Simulation summary

DFT-PBEsol run on BiPTa2O4Se4 in Cm finished: mixing energy relative to BiTaO2Se2 and PTaO2Se2 in the Pm structure = -19.48 meV atom⁻¹